DFT results

* α-cristobalite SiO2(101) surface with 4.9 single silanols/nm², etch step (*O)3Si(NH2) + H2O(g) → (*O)2Si(NH2)(OH) + *OH (H2O breaking the Si-O back bond), simulation cell of 1.63 nm²: HSE06-D3(BJ)//r2SCAN+rVV10 with a CCSD(T) cluster correction (remark: r2SCAN+rVV10 missed its lab check on barriers) activation energy E_a with respect to the adsorbed reactant state 1.70 eV, ΔE_TS vs. isolated reactants 1.18 eV, E_a,rev 0.58 eV
* interstitial F in amorphous In-Zn oxide (In:Zn = 1:3), at a site where it rests at charge -1 as a fluoride ion, with F bonded to Zn at 2.03 Å, Zn at 2.07 Å, Fermi level at the conduction band minimum, against ½F2: HSE06 (relaxed in HSE06) (remark: a learned potential made the glass; not checked against measurements; one site in one model) ΔE_f (charge -1) -2.73 eV
* dissociation of adsorbed C2 into 2 C adatoms on Al-terminated RuAl(100): optB88-vdW//rev-vdW-DF2 (remark: not checked against measurements) ΔE_r (each adsorbed species calculated separately) 1.10 eV
* Cl2/Si(100)-(2×1)-Cl (one Cl bonded to each dimer atom), not dissociated, surface concentration 0.85E14 cm-2: HSE06-D3//r2SCAN+rVV10 (remark: not checked against measurements; at best metastable, as a reacted form is lower in r2SCAN+rVV10) energy of adsorption, negative when adsorption is favorable -0.19 eV
* solid Ir(C6H10)(C5H5) (C6H10 has SMILES C=C(C)C(=C)C), molecular crystal, space group P21/c, 4 formula units per primitive cell, hypothetical packing copied from the Co analogue: rev-vdW-DF2 (remark: this method missed its lab check on differences between like compounds) zero-point energy contribution to the sublimation enthalpy -3.1 kJ/mol
* IGZO in P2/m, vacancy-vacancy pair (v_O–v_O), ordered cation arrangement, most stable geometry at each charge q: r2SCAN meta-GGA (remark: not checked against measurements) charge-state +2 relaxation volume, Fermi level pinned to the valence band edge 6.1 Å^3, V_rel (q = +2, E_F = CBM) 12.4 Å^3, dΔE_f/dε for (001) in-plane biaxial strain (positive in tension), q = +2, ε_F = 0 at the VBM 171 meV/%, rate of change of formation energy with axial tensile strain, stress applied along [100] only, charge +2, electron chemical potential at the valence band maximum -43 meV/%
* w-aluminum nitride, Fe incorporated on the Al sublattice (Fe_Al), charge state +1, 4 unpaired electrons, free-carrier scattering neglected, defect concentration 1 × 10²⁰ cm⁻³, directionally averaged: r2SCAN + T-matrix and Boltzmann transport (remark: this method missed its lab check on dopants that give free carriers; leaves out scattering by the defect's spin or reorientation; sensitive to a small gap between the defect's levels) κ_lat at 300 K with the defects modeled as pure mass disorder 229 W m-1 K-1
* the reaction CHNH* → CNH* + H* on Si-terminated C54-TiSi2(111): RPBE//rev-vdW-DF2 activation barrier relative to the adsorbed reactant 1.63 eV
* single N-for-O substitution in an amorphous oxide with cation composition In:Ga:Zn = 1:3:2, on the site of the oxygen atom that had bonds of 1.84, 1.89 and 2.16 Å to Ga, Zn and In, E_F at the bottom of the conduction band, with respect to ½N2 and ½O2: DD-PBE0 (remark: a learned potential made the glass; not checked against measurements, and a related check on crystals missed; one site in one model; may include the glass's own relaxation) ΔE_f (charge +1) 6.47 eV, ΔE_f (charge -1) 3.29 eV
* amorphous indium-gallium oxide (1:5 In:Ga), O atom (bonded to 2 In and 2 Ga; 2.83 Å from the defect) at an O vacancy (charge 0; the missing O was bonded to 1 In and 2 Ga; nearest metals In at 1.5 Å, Ga at 1.8 Å, Ga at 2.5 Å, Ga at 3.4 Å and Ga at 3.7 Å): LAK on r2SCAN geometries (remark: such values missed their lab check; a learned potential made the glass) ¹⁷O quadrupole coupling constant (C_Q) -2.61 MHz
* LiNb0.750Ta0.250O3 (space group R3c), 180° domain boundary on (11-20), the Y wall, one random arrangement of 220 sites: PBEsol on r2SCAN+rVV10 geometries (remark: not checked against measurements) domain wall energy per unit area 123 mJ/m², average barrier to domain-wall displacement by one step with the wall constrained to stay planar 28 mJ/m²
* isolated slab with 16 metal-atom layers built from bulk ferroelectric Pca21 ZrO2 in the (011) orientation, polar c axis, bare surfaces, positive and negative faces defined by the polarization before relaxation: r2SCAN+rVV10 (remark: not checked against measurements; the film left that phase as it relaxed, and what it became depends on the search) mean cation Bader charge Q_B in cation layer 7 from the positively polarised surface 2.67 e, mean cation Bader charge Q_B in cation layer 8 from the positively polarised surface 2.67 e, mean cation Bader charge Q_B in cation layer 9 from the positively polarised surface 2.68 e, mean cation Bader charge Q_B in cation layer 10 from the positively polarised surface 2.67 e, mean cation Bader charge Q_B in cation layer 11 from the positively polarised surface 2.67 e, mean cation Bader charge Q_B in cation layer 12 from the positively polarised surface 2.67 e
* elementary step SiHCl3* + * → SiCl3* + H* on Mo5Si3(110) with Si termination: rev-vdW-DF2 (remark: this method missed its lab check; the saddle is mainly another motion than the bond's breaking) activation barrier relative to the adsorbed reactant 0.08 eV, transition-state level on the energy profile, with the gas-phase reactant as zero -0.31 eV
* reaction between surface-bound NH2 and one oxygen adatom to give NH and OH, both adsorbed, on the N-terminated (10-11) face of epsilon-phase TaN: r2SCAN+rVV10//rev-vdW-DF2 (remark: not checked against measurements) ΔE_r (each adsorbed species calculated separately) 0.48 eV
* ferroelectric orthorhombic hafnium oxide, H-Si pair (H_i–Si_Hf), most stable configuration of each charge state: r2SCAN meta-GGA (remark: not checked against measurements) charge-state -1 relaxation volume, Fermi level pinned to the valence band edge 7.5 Å^3, V_rel (q = -1, E_F = CBM) 5.7 Å^3, dΔE_f/dε for (001) in-plane biaxial strain (positive in tension), q = -1, ε_F = 0 at the VBM -169 meV/%, rate of change of formation energy with axial tensile strain, stress applied along [100] only, charge -1, electron chemical potential at the valence band maximum -33 meV/%
* H3O⁺-assisted Si–O bond scission of Si(OH)3-OH by aqueous H3PO4, 1 M pre-complexed etchant, +3 explicit H2O, associative route: PBE0-D3(BJ)/SMD//B3LYP-D4 (remark: this method missed its lab check; in ωB97M-V/SMD it lies below a neighboring minimum, so is no barrier from that side) Gibbs free energy of the first transition state (Si-O bond formation) relative to the separated reactants at 25 °C 43.9 kJ/mol
* OH-terminated amorphous Al2O3 (7.2 OH nm⁻²), reaction AlMe3 → AlMe2* + Me* (AlMe3 = trimethylaluminium) at a full inhibitor layer of bis(dimethylamino)dimethylsilane (bound by SiMe2(NMe2)2 + H* → SiC4H12N* + C2H7N; 1.8 per nm²), less one molecule per cell,, surface cell area 1.11 nm², p = 10 Pa: transition-state theory on ωB97M-V//r2SCAN+rVV10 (remark: not checked against measurements; one patch of a glass that a learned potential made; the product can fall back, so it assumes a further step that takes 1 s; the slab has a lower form; with estimated vibrations) log10(net TOF / s⁻¹) at 150 °C, without competing reactions 2.7, log10(net TOF / s⁻¹) at 250 °C, without competing reactions 2.1, log10(net TOF / s⁻¹) at 350 °C, without competing reactions 0.6
* gaseous PtOCl, name: chlorooxoplatinum: binary-encounter-Bethe (BEB) theory on Hartree-Fock orbitals with an ωB97M-V threshold (remark: not checked against measurements; its ionization threshold is unsure; Hartree-Fock's electronic state may differ from DFT's; a ground state's spin is unsure; spin-contaminated) ⟨σ_ion v⟩ for Maxwellian electrons at kT_e = 2 eV 1.5e-16 m³/s, ⟨σ_ion v⟩ for Maxwellian electrons at kT_e = 3 eV 1.5e-15 m³/s, ⟨σ_ion v⟩ for Maxwellian electrons at kT_e = 5 eV 1.1e-14 m³/s, ⟨σ_ion v⟩ for Maxwellian electrons at kT_e = 10 eV 5.9e-14 m³/s
* one adsorbed Ir atom on a (111)-oriented Cu substrate compressed by 1.5% along both in-plane directions: DFT (PBEsol) (remark: the same calculation in r2SCAN+rVV10 missed its lab check on metal adatoms) E_b of the adatom relative to the free atom (negative = bound) -4.886 eV
* CO on hydroxyl-covered wurtzite ZnO (10-10) with μ1-OH, bridging OH and H2O densities of 3.0, 3.0 and 3.0 nm⁻², respectively, not dissociated, surface concentration 0.75E14 cm-2: ωB97M-V//r2SCAN+rVV10 (remark: not checked against measurements; at best metastable, as a reacted form is lower in r2SCAN+rVV10) energy of adsorption, negative when adsorption is favorable -0.21 eV
* gaseous InMe2(NH2)⁺, doublet, cation of: amidodimethylindium: ωB97X-D3(BJ) energy of zero-point vibrations 2.591 eV
* amorphous indium gallium zinc oxide with an atomic ratio of In:Ga:Zn = 1:4:1, O atom (bonded to 3 Ga; 1.62 Å from the defect) at interstitial H (charge +1; as a hydroxyl; nearest metals Ga at 2.4 Å, Ga at 2.6 Å, In at 2.6 Å, Ga at 2.8 Å and Ga at 2.9 Å): r2SCAN meta-GGA (remark: not checked against measurements; a learned potential made the glass; includes a lasting rearrangement of the glass; without the cell's charged background, about 0.2 eV higher per unit of positive charge; with the core hole its sign may differ) initial-state oxygen 1s core-electron binding energy minus its mean value in the film without defects 0.53 eV, O 1s BE shift (initial state only, same atom, defective minus pristine) 0.30 eV
* anatase TiO2 with 1 Dy for Ti and 1 F for O in 8 formula units, lowest arrangement found, stress-free, space group Cm, the ideal anatase cell's axes a ≤ b: r2SCAN+rVV10 (remark: not checked against measurements; the anatase cell is probably only metastable; the cell is polar, so this may be a frozen ferroelectric's response; includes local shifts around the defects) formal-charge ionic polarization 5.1 μC/cm2
* gas-phase dissociative ionization e⁻ + Rh(dmae)2 → Rh(dmae) + dmae⁺ (rearranged) + 2 e⁻, dmae: 2-dimethylaminoethoxo: r2SCAN-D4//ωB97X-D3(BJ) (remark: not checked against measurements; a ground state's spin is unsure) minimum energy thermochemically required for the reaction at 0 K 10.05 eV
* amorphous indium gallium zinc oxide with an atomic ratio of In:Ga:Zn = 2:1:2, Zn atom (bonded to 4 O; 3.55 Å from the defect) at an O vacancy (charge +2; the missing O was bonded to 2 In and 2 Zn; nearest metals Zn at 1.8 Å, In at 2.3 Å, Zn at 2.9 Å, In at 2.9 Å and Zn at 3.2 Å): HSE06 on r2SCAN geometries (remark: such values missed their lab check; a learned potential made the glass; the sign means little, as η is near 1) QCC C_Q for Zn-67 -15.6 MHz
* palladium silicide in P-62m, isolated 0.19 nm thick (0001) slab, 1 atomic layer, both faces Pd/Si-terminated and cut 1.75 Å above the next Pd/Si layer, 300 K, current along [1-100]: RPBE on rescaled r2SCAN geometries (remark: not checked against measurements) ballistic conductance per unit width at E − E_F = -0.2 eV 2.29 G₀/nm, ballistic conductance per unit width at E − E_F = -0.1 eV 2.54 G₀/nm, ballistic conductance per unit width at E − E_F = +0.1 eV 3.49 G₀/nm, ballistic conductance per unit width at E − E_F = +0.2 eV 3.83 G₀/nm
* cubic boron arsenide, Hf incorporated on the B sublattice (Hf_B), defect charge +1, Hf in a relaxed off-site position, scattering by free carriers excluded, 1e20 defects per cm³: HSE06 (partly with r2SCAN force constants) + T-matrix and Boltzmann transport (remark: the same calculation in r2SCAN missed its lab check on dopants that give free carriers; from a small supercell, whose images affect the defect strongly) average phonon-defect relaxation rate 1/τ at 1.5 THz, mass mismatch only 1.6 ns⁻¹, average phonon-defect relaxation rate 1/τ at 2 THz, mass mismatch only 7.8 ns⁻¹, average phonon-defect relaxation rate 1/τ at 3 THz, mass mismatch only 200 ns⁻¹, average phonon-defect relaxation rate 1/τ at 4 THz, mass mismatch only 100 ns⁻¹, average phonon-defect relaxation rate 1/τ at 6 THz, mass mismatch only 41 ns⁻¹, average phonon-defect relaxation rate 1/τ at 8 THz, mass mismatch only 67 ns⁻¹
* magnesium–copper neutral-atom pair in isolation, most stable electronic state found, E = 0 for the dissociated atoms: scalar-relativistic Hartree-Fock (remark: not checked against measurements) pair interaction energy at an interatomic distance of 0.15 Å 11621.2 eV, pair interaction energy at an interatomic distance of 0.2 Å 6660.6 eV, pair interaction energy at an interatomic distance of 0.25 Å 4256.6 eV, pair interaction energy at an interatomic distance of 0.3 Å 2783.8 eV, pair interaction energy at an interatomic distance of 0.35 Å 1875.6 eV, pair interaction energy at an interatomic distance of 0.4 Å 1308.9 eV
* isolated Sn atom on defective free-standing ML 1T-SnS2 (one V_S, upper S sublayer), adsorption geometry, approach from the underside: r2SCAN+rVV10 net atomic charge of Sn from Bader analysis 1.08 e, Hirshfeld magnetic moment of Sn 0.00 μB, M_tot 0 μB, minimum Sn–S separation 2.51 Å
* the Σ9 (221)[1-10] symmetric tilt grain boundary in CsCl-type RhAl: r2SCAN meta-GGA minimum Al-Al internuclear distance 2.79 Å, nearest-neighbour Al–Rh spacing (minimum) 2.38 Å, minimum Rh-Rh internuclear distance 2.70 Å
* bare Ru(0001), reaction [C4H9S]* + Ti(NMe2)4 → NMe2* + [C4H9S]Ti(NMe2)3 (Ti(NMe2)4 = tetrakis(dimethylamido)titanium) at a full inhibitor layer of butanethiol (bound by BuSH → C4H9S* + ½ H2; 5.7 per nm²), 1.57 nm² cell, gas at 10 Pa: transition-state theory on optB88-vdW//r2SCAN+rVV10 (remark: not checked against measurements; a structure isn't fully relaxed; a surface atom is drawn up, over an unknown barrier; an inhibitor lifts off the surface, over an unknown barrier; from a constrained structure, not a true saddle; its electronic state is in doubt; the final products' energy is unknown; with estimated vibrations) log10(net TOF / s⁻¹) at 150 °C, without competing reactions -75.8, log10(net TOF / s⁻¹) at 250 °C, without competing reactions -62.6, log10(net TOF / s⁻¹) at 350 °C, without competing reactions -53.7
* lithium–cobalt neutral-atom pair in isolation, most stable electronic state found, E = 0 for the dissociated atoms: scalar-relativistic LDA (remark: not checked against measurements) pair interaction energy at an interatomic distance of 0.3 Å 703.8 eV, pair interaction energy at an interatomic distance of 0.35 Å 473.1 eV, pair interaction energy at an interatomic distance of 0.4 Å 330.2 eV, pair interaction energy at an interatomic distance of 0.45 Å 238.0 eV, pair interaction energy at an interatomic distance of 0.5 Å 175.8 eV, pair interaction energy at an interatomic distance of 0.6 Å 99.53 eV